[DFT (r2SCAN)] BAl₃PSb₃ (R3m): volumetric mass density = 4.038 g/cc, mean nearest-neighbour (NN) spacing = 2.455 angstrom, a = 4.134 angstrom, cell length c = 40.69 angstrom, average distance from the B site to its 4 nearest neighbors = 2.405 angstrom
[DFT (r2SCAN)] In₂Al₅As₄P₃ (R3m): volumetric mass density = 3.853 g/cc, mean nearest-neighbour (NN) spacing = 2.447 angstrom, a = 4.035 angstrom, cell length c = 69.42 angstrom, average distance from the P site to its 4 nearest neighbors = 2.469 angstrom
[DFT (r2SCAN)] SnO₂ (Ibam): volumetric mass density = 4.899 g/cc, mean nearest-neighbour (NN) spacing = 1.962 angstrom, a = 4.009 angstrom, length of lattice vector b = 13.72 angstrom, cell length c = 11.14 angstrom, average distance from the Sn site to its 4 nearest neighbors = 1.979 angstrom; vs observed: SnO2 (cassiterite, P42/mnm): density = 6.9 g/cm³ (specific gravity)
[hybrid DFT (HSE06)] Mg₂BN₂I (C2/c): volumetric mass density = 3.613 g/cc, mean nearest-neighbour (NN) spacing = 1.860 angstrom, a = 9.399 angstrom, length of lattice vector b = 6.762 angstrom, cell length c = 6.583 angstrom, cell angle beta (conventional cell) = 109.7 deg
[DFT (r2SCAN)] Cs₂Na₃AgF₆ (C2): volumetric mass density = 4.335 g/cc, mean nearest-neighbour (NN) spacing = 2.369 angstrom, a = 6.049 angstrom, length of lattice vector b = 11.79 angstrom, cell length c = 6.055 angstrom, cell angle beta (conventional cell) = 98.93 deg
[DFT-PBEsol] CsRb₂Br₃F₆ (C2/m): volumetric mass density = 3.226 g/cc, mean nearest-neighbour (NN) spacing = 2.200 angstrom, a = 8.082 angstrom, length of lattice vector b = 13.99 angstrom, cell length c = 6.556 angstrom, cell angle beta (conventional cell) = 114.1 deg
[DFT (r2SCAN)] MoRh3Ga2 (P4/mmm): volumetric mass density = 10.89 g/cc, mean nearest-neighbour (NN) spacing = 2.611 angstrom, a = 2.859 angstrom, cell length c = 10.15 angstrom, average distance from the Mo site to its 12 nearest neighbors = 2.783 angstrom
[r2SCAN+rVV10] ordered WS₀.₅Se₁.₅ (P-1): volumetric mass density = 8.534 g/cc, mean nearest-neighbour (NN) spacing = 2.476 angstrom, a = 6.547 angstrom, length of lattice vector b = 6.745 angstrom, cell length c = 7.149 angstrom, average distance from the W site to its 6 nearest neighbors = 2.537 angstrom
[DFT (r2SCAN)] Ba₄Mg₄Cu₃Ag (I4mm): volumetric mass density = 4.255 g/cc, mean nearest-neighbour (NN) spacing = 2.983 angstrom, a = 6.324 angstrom, cell length c = 18.44 angstrom, avg. distance from Cu to its 4 NNs = 2.747 angstrom, avg. distance from Ag to its 4 NNs = 2.857 angstrom
[r2SCAN+D3(BJ)] HfTh₂O₃I₆ (Cm): volumetric mass density = 7.363 g/cc, mean nearest-neighbour (NN) spacing = 2.686 angstrom, a = 6.785 angstrom, length of lattice vector b = 11.75 angstrom, cell length c = 8.519 angstrom, cell angle beta (conventional cell) = 105.4 deg
[hybrid DFT (HSE06)] LaYTe₂F₂ (P2/m): volumetric mass density = 5.431 g/cc, mean nearest-neighbour (NN) spacing = 2.738 angstrom, a = 7.399 angstrom, length of lattice vector b = 4.274 angstrom, cell length c = 10.40 angstrom, cell angle beta (conventional cell) = 104.3 deg
[DFT (r2SCAN)] Sc₂TiZn₃ (Cmmm): volumetric mass density = 5.305 g/cc, mean nearest-neighbour (NN) spacing = 2.801 angstrom, a = 4.601 angstrom, length of lattice vector b = 13.81 angstrom, cell length c = 3.289 angstrom, d_avg (Zn site to first-shell neighbours) = 2.982 angstrom